Zr2Ir4GaSi3 in P-4m2, #115; DFT-r2SCAN; ΔHf -0.93 eV atom⁻¹
Ag2I2Cl5 in C2/m, #12; r2SCAN+rVV10; ΔHf -0.38 eV atom⁻¹
TlSrScCl6 in P-31c; r2SCAN+rVV10; ΔHf -2.33 eV atom⁻¹
C12H16Cl2N4O5 in P-1, #2; r2SCAN+rVV10; ΔHf -0.47 eV atom⁻¹
MoBe22 in Fd-3m; DFT-r2SCAN; ΔHf -0.05 eV atom⁻¹
half-Heusler TiCoAs; DFT-r2SCAN; ΔHf -0.86 eV atom⁻¹
AgBi3O6 in P2/m, #10; DFT-r2SCAN; ΔHf -0.97 eV atom⁻¹
La2Ir4Ge3Sb in P-4m2; DFT-r2SCAN; ΔHf -0.83 eV atom⁻¹
Cr5SnS8 in Cm, #8; DFT-r2SCAN; ΔHf -0.91 eV atom⁻¹
CaCoSi2 in R-3m, #166; DFT-r2SCAN; ΔHf -0.49 eV atom⁻¹
KLiPuBr5 in C2/c; r2SCAN+U; ΔHf -1.92 eV atom⁻¹
BaPdO3 in P63mc, #186; DFT-r2SCAN; ΔHf -1.65 eV atom⁻¹
ZnAuF6 in R-3; DFT-r2SCAN; ΔHf -1.61 eV atom⁻¹
HfTi3Mn2 in P4/mmm; DFT-r2SCAN; ΔHf -0.02 eV atom⁻¹
Th2RuCl2 in R-3m, #166; r2SCAN+rVV10; ΔHf -1.54 eV atom⁻¹
SmPoCl in P4/nmm, #129; r2SCAN+rVV10; ΔHf -2.01 eV atom⁻¹
SrGaSb in Pnma, #62; r2SCAN+rVV10; ΔHf -0.79 eV atom⁻¹
Sc3AuC2 in P63/mmc; DFT-r2SCAN; ΔHf -0.68 eV atom⁻¹
ScRhGa3 in Pm-3m, #221; DFT-r2SCAN; ΔHf -0.73 eV atom⁻¹
Mo4Mn3 in P6/mmm, #191; DFT-r2SCAN; ΔHf 0.11 eV atom⁻¹
SrLuCuSeS2 in Cmcm, #63; DFT-r2SCAN; ΔHf -1.84 eV atom⁻¹
ScRu2Si in Fm-3m, #225; DFT-r2SCAN; ΔHf -0.70 eV atom⁻¹
α-Mn-type Hf5Re24; DFT-r2SCAN; ΔHf -0.29 eV atom⁻¹
CaAg2NpCl8 in P2/m; r2SCAN+rVV10; ΔHf -1.81 eV atom⁻¹
Na3LiBi2O6 in C2/m, #12; DFT-r2SCAN; ΔHf -1.46 eV atom⁻¹
PSe in C2/m, #12; r2SCAN+rVV10; ΔHf -0.03 eV atom⁻¹
NbCoRu2 in Amm2, #38; DFT-r2SCAN; ΔHf -0.08 eV atom⁻¹
CaAu2GaAl in P4/nmm, #129; DFT-r2SCAN; ΔHf -0.64 eV atom⁻¹
ScZrB4 in P6/mmm; DFT-r2SCAN; ΔHf -0.98 eV atom⁻¹
Tl4SrMn3F12 in Im-3m, #229; r2SCAN+U; ΔHf -2.72 eV atom⁻¹
Rb4CrS4 in P42/nmc, #137; r2SCAN+rVV10; ΔHf -1.24 eV atom⁻¹
CaLaRh4 in F-43m, #216; DFT-r2SCAN; ΔHf -0.59 eV atom⁻¹